According to DFT-r2SCAN, ScFe4Al [F-43m] has a magnetic polarization J of 1.20 T and a spin polarisation at the Fermi level of -54 %.